DFT results

the reaction N2O* → N2* + O* on Ir(111) precovered with 3.1 acac per nm², 1.61 nm² cell, acac: acetylacetonate by harmonic transition-state theory on r2SCAN+rVV10//rev-vdW-DF2 (remark: the same calculation in rev-vdW-DF2 missed its lab check on clean surfaces' barriers; the layer has a lower arrangement that the search missed; the search may have missed a lower arrangement of the layer) => log₁₀ of the reaction probability per gas-surface collision at 300 °C, without blocking by the layer 0.0
wet-etch step in which aqueous F⁻ breaks the In-N bond of the InN cluster model In(OH)F(H<sub>2</sub>O)-NHIn(OH)<sub>2</sub>(H<sub>2</sub>O), 3 further explicit waters, etchant at 1 mol/L, a path on which the metal first binds the new group by LC-ωPBE-D3(BJ)/SMD//B3LYP-D4 (remark: this method missed its lab check; includes the metal's uptake of water; the metal may hold too few waters; forms with a further bridge, which can be much lower, were left out) => G(reactant complex) − G(separated reactants) at 25 °C -12.7 kJ/mol, ΔG(TS1) vs. separated reactants (In-F forms, In-O breaks, 25 °C) 18.8 kJ/mol, ΔG of the intermediate vs. separated reactants (bond intact, new ligand other than H2O on the metal, 25 °C) -14.9 kJ/mol, ΔG of the product complex vs. separated reactants (25 °C) -31.0 kJ/mol